## a Si dangling bond (backed by two Si and one O) with added SH near the interface of HfSiO4 on Si(001), 0.6 Å into the Si from interface 2, the lower (001) face of Si against HfSiO4
HSE06 hybrid DFT results
remark: one site in one model; the site was built around H, so may be tight; a lower structure may be missing; not checked against measurements
binding energy with respect to a gas-phase SH radical, positive when bound, with charge q = 0 before and after: 2.68 eV
SH binding energy (positive = bound), free-radical reference, Fermi level at the top of the Si valence band: 2.31 eV
binding energy (positive if bound) relative to a free SH radical, Fermi level at mid-gap of Si: 2.68 eV
E_bind (gas-phase SH radical reference, >0 = bound), E_F = E_CBM of Si: 2.68 eV